Calculated properties

crystal, symmetry, case, method, result
LaNiP, I4₁md, -, DFT-r2SCAN, imaginary part of the dielectric constant due to interband transitions at 3 eV 9.0; imaginary part of the dielectric constant due to interband transitions at 5 eV 8.3
Li₂PbI₄, C2/m, -, r²SCAN+rVV10, Vzz(Li) 0.055 ×10²¹ V/m²; Li quadrupolar asymmetry parameter ηQ 0.75; abs(CQ) for Li 0.054 MHz; maximum lithium nuclear quadrupole resonance (NQR) frequency 0.029 MHz; Vzz(Pb) 3.39 ×10²¹ V/m²; Pb quadrupolar asymmetry parameter ηQ 0.39
Sc₆GeS₅, C2/m, -, DFT-r2SCAN, bulk modulus K 99 GPa
CdIBr, P3m1, -, r²SCAN+rVV10, computed electronic band gap 2.7 eV
La₃TeO₇, Cmcm, -, DFT-r2SCAN, D_calc 6.31 g/cm3
Sr3WO6, P21/c, -, DFT-r2SCAN, electron density-of-states effective mass 1.1 mₑ; conduction band effective density of states Nc at 300 K 3.1e+19 per cm³; ΔE to next CB 0.00 eV; hole effective mass mh* 5.3 mₑ; valence-band density-of-states effective mass 12 mₑ; VB effective density of states at 300 K 1e+21 per cm³
PdPt₂Ga₆, P3̄m1, -, DFT-r2SCAN, maximum ρλ over the transport axes 9.62 ×10⁻¹⁶ Ω m²
Ni₄IrPt₄, I4/mmm, 193Ir Mössbauer parameters, DFT-r2SCAN, isomeric shift of iridium referred to Ir metal 0.48 mm/s
Y₂RhZn, P4/mmm, -, DFT-r2SCAN, reflectivity at 450 nm 44 %; reflectivity at 550 nm 41 %; reflectivity at 633 nm 49 %; reflectivity at 650 nm 51 %
Cs₃KZn₂F₉, P3̄m1, -, DFT-r2SCAN, magnetic moment 0.1 μB per atom
MgZrAu₆, C2/m, -, DFT-r2SCAN, maximum ρλ over the transport axes 23.7 ×10⁻¹⁶ Ω m²
BaAu₂SiSe₃S, P1, -, r²SCAN+rVV10, electron density-of-states effective mass 0.29 mₑ; conduction band effective density of states Nc at 300 K 3.9e+18 per cm³; ΔE to next CB 1.76 eV; hole effective mass mh* 0.44 mₑ; valence-band density-of-states effective mass 0.57 mₑ; VB effective density of states at 300 K 1.1e+19 per cm³
EuZnGe, P6₃/mmc, -, DFT-r2SCAN, imaginary part of the dielectric constant due to interband transitions at 0.5 eV 28; imaginary part of the dielectric constant due to interband transitions at 0.75 eV 11; imaginary part of the dielectric constant due to interband transitions at 1 eV 9.0; imaginary part of the dielectric constant due to interband transitions at 1.25 eV 12; imaginary part of the dielectric constant due to interband transitions at 1.5 eV 14; imaginary part of the dielectric constant due to interband transitions at 2 eV 18
CsBaPSe4, P21/m, -, r²SCAN+rVV10, E(VB) − E(VB−1) 0.11 eV
Li₃Tl₂Br₅, C2/m, -, r²SCAN shifted to the HSE06 gap with spin–orbit coupling, long-wavelength index of refraction 2.00; clamped-ion dielectric permittivity ε(∞) 4.02; refractive index at 589 nm 2.08; Δn (long-wavelength limit) 0.041; refractive-index anisotropy at 589 nm 0.049; Abbe's number 18
Rb₄(O₂)₂Cl, P2/m, -, r²SCAN+rVV10, energy separation to the next valence band of the same spin 0.01 eV